Simulation summary

Compound, Symmetry, Case, Method, Remark, Result
In4SSe5, C2/m, -, r2SCAN+D4, -, electronic DOS in a window of about ±0.2 eV centered on the Fermi energy 0.068 states/eV per atom
CeRu2CP, Cmcm, +0.75% biaxial strain in the (001) plane, DFT (PBEsol), "doubtful: the average over energy may be far from the value at the Fermi level itself, and can even change the other way", electronic DOS in a window of about ±0.2 eV centered on the Fermi energy 1.228 states/eV per atom
vanadium(IV) selenide, "R3m, No. 160", in the TaSe2 lattice, DFT-LDA, -, electronic DOS in a window of about ±0.2 eV centered on the Fermi energy 0.602 states/eV per atom; DOS spin polarization near E_F -19.90 %; maximum site-projected spin moment 0.970 μB
YGa, Cmcm, -, AM05, -, electronic DOS in a window of about ±0.2 eV centered on the Fermi energy 0.882 states/eV per atom; average Fermi velocity 2.938 10⁵ m/s
PbCu2O3, Cmmm, -, WC, -, electronic DOS in a window of about ±0.2 eV centered on the Fermi energy 0.327 states/eV per atom
Ta3CrAl2C2, "P3m1, No. 156", "under biaxial strain of +3% in the (0001) plane, other dimensions fixed", DFT (PBEsol), -, electronic DOS in a window of about ±0.2 eV centered on the Fermi energy 0.487 states/eV per atom; strain energy 32.86 meV per atom; average in-plane stress (tensile positive) 11.97 GPa
MnNiSn, F-43m, -, DFT-LDA, -, electronic DOS in a window of about ±0.2 eV centered on the Fermi energy 0.497 states/eV per atom; average Fermi velocity 4.825 10⁵ m/s; DOS spin polarization near E_F 36.66 %; maximum site-projected spin moment 3.019 μB
PuGe3, "Pm-3m, No. 221", -, r2SCAN meta-GGA, not the ground state, electronic DOS in a window of about ±0.2 eV centered on the Fermi energy 0.852 states/eV per atom; average Fermi velocity 3.797 10⁵ m/s; DOS spin polarization near E_F 34.68 %; maximum site-projected spin moment 4.959 μB
CoPt3Ni2V3, "Imm2, No. 44", -, r2SCAN meta-GGA, -, electronic DOS in a window of about ±0.2 eV centered on the Fermi energy 1.369 states/eV per atom
Nb3W5, Im-3m, -3.6% biaxial strain in the (001) plane, DFT (PBEsol), -, electronic DOS in a window of about ±0.2 eV centered on the Fermi energy 0.447 states/eV per atom; strain energy 65.25 meV per atom; average in-plane stress (tensile positive) -18.55 GPa
PtCoNi, P3m1, -, DFT-LDA, -, electronic DOS in a window of about ±0.2 eV centered on the Fermi energy 1.107 states/eV per atom; DOS spin polarization near E_F -64.20 %; maximum site-projected spin moment 1.834 μB
Hf5Mo2, "I4/mmm, No. 139", in the Ti5Mo2 lattice, HISS, -, electronic DOS in a window of about ±0.2 eV centered on the Fermi energy 0.879 states/eV per atom